Simulation summary

DFT-r2SCAN predicts that HfNi₅B₂ (Immm, No. 71) has an occupation n_5d per Hf atom of 3.0, a normalized first moment of the occupied Hf 5d projected density of states about EF of -3.20 eV, an occupation n_3d per Ni atom of 8.8, a normalized first moment of the occupied Ni 3d projected density of states about EF of -2.45 eV, an occupation n_2p per B atom of 2.8 and a normalized first moment of the occupied B 2p projected density of states about EF of -4.47 eV.
DFT-r2SCAN predicts that Cr3PdN (P-4m2) has a logarithmic derivative of the magnetic moment with respect to volume of 0.92 and a bulk modulus of 147 GPa.
DFT-r2SCAN gives Mg₇(HPO₄)₄(PO₄)₂ (P1̄, No. 2) a me* of 0.49 m₀.
DFT-r2SCAN gives Pd₆Sn₂S (P6̄2m, No. 189) an imaginary part of the dielectric constant due to interband transitions at 3 eV of 10 and an imaginary part of the dielectric constant due to interband transitions at 5 eV of 5.5.
r²SCAN+rVV10 shifted to the HSE06 gap gives In₂ZrBr₄Cl₂ (C2/m, No. 12) a direct absorption onset at α = 1 μm⁻¹ of 3.23 eV, a computed E_onset − Eg of 0.38 eV, a direct absorption onset at α = 10 μm⁻¹ of 3.46 eV, a direct absorption coefficient at 589 nm of 0.00 per μm and an ideal solar cell efficiency for a 0.5 μm thick absorber with direct absorption only of 2.5 %.
r²SCAN shifted to the HSE06 gap + SOC predicts that NaAgPbBr₄ (Imma, No. 74) has a long-wavelength index of refraction of 2.04, an optical dielectric constant of 4.15, an index of refraction at 589 nm of 2.14, a Δn(λ → ∞) of 0.039, a birefringence at a wavelength of 589 nm of 0.040 and an Abbe value of 13.
DFT-r2SCAN predicts that Ba2Ag5Zn3 (P-4m2) has a σ_abs/V for a small spherical nanoparticle in water at λ = 400–700 nm of 25 μm²/μm³ and a σ_abs/V for a small spherical nanoparticle in water at λ = 700–1350 nm of 4.5 μm²/μm³.
r²SCAN+rVV10 gives In2Te2S (I41md) a formation enthalpy of -0.41 eV per atom.
DFT-r2SCAN predicts that Sc₁₄ZrNb (Amm2, No. 38) has an average net Bader charge per Sc atom of 0.47 e, an average net Bader charge per Zr atom of -2.32 e and an average net Bader charge per Nb atom of -3.50 e.
DFT-r2SCAN gives LiY₂Os (Fm3̄m, No. 225) an unscreened Drude plasma frequency ħω_p of 4.36 eV, a lowest plasmon energy ħω_pl of 10.29 eV, a solar absorptance αs (opaque) of 48 %, a light transmittance τv of a 10 nm layer of 29 % and a mean interband ε″ (800–2500 nm) of 22.
DFT-HSE06 gives SrPb₄S₅ (Immm, No. 71) a computed minimum direct energy gap of 1.45 eV, a computed band gap in the presence of spin-orbit coupling of 0.86 eV and a computed direct gap Eg,dir with spin-orbit coupling included of 0.86 eV.
DFT-r2SCAN gives La4CuAu3 (Pmm2) a mean Bader basin volume V_Bader of La of 24.4 Å3, a mean Bader basin volume V_Bader of Cu of 25.4 Å3 and a mean Bader basin volume V_Bader of Au of 31.5 Å3.